Calculated properties

According to r²SCAN, HfNb4O8 (P63/mmc) has an energy of formation of -2.81 eV per atom.

At the r²SCAN level, Ca2ZnGeO5 (Pnma) shows a bulk modulus of 140 GPa.

At the r²SCAN level, Co3GeSi2 (P21) shows a density of 7.68 g/cm³, an energy above competing phases of 43 meV/atom, a cohesive energy of 4.88 eV/atom and a states at Fermi level of 0.18 per eV per atom.

According to r²SCAN, Co2PdO4 (P-3m1) has a calculated band gap of 0.00 eV.

At the r²SCAN level, CuMgSi2O6 (P21/c) shows a bulk modulus of 103 GPa.

At the an optimally tuned hybrid (PBE-based, with a spin-orbit correction) level, BiMg2TaO6 (R3) shows a calculated excess of the least direct gap over the band gap, by the optimally tuned hybrid of 0.16 eV.

At the r²SCAN level, Zr2O2Te (P-3m1) shows a density of 6.84 g/cm³, an energy above competing phases of 294 meV/atom, a cohesive energy of 6.23 eV/atom and a states at Fermi level of 0.52 per eV per atom.

According to r2SCAN+rVV10, Ag2SiS3 (C2/m) has a bulk modulus of 33 GPa.

At the r2SCAN+rVV10 level, Ag2Nb3O7F3 (Cc) shows a volume of 13.3 Å³ per atom.

In the lab, GaAs (F-43m) shows a formation enthalpy of -17.7 kcal/mol, or -0.384 eV/atom (298 K). According to vdW-DF3-opt2, GaAs (Pnma) has an energy of formation of -0.14 eV per atom.

At the r2SCAN+rVV10 level, Zn9In14Te6Se24 (C2) shows an energy of formation of -0.63 eV per atom.

According to r²SCAN, pyrochlore Tl2Mn2O7 has a volume of 11.0 Å³ per atom.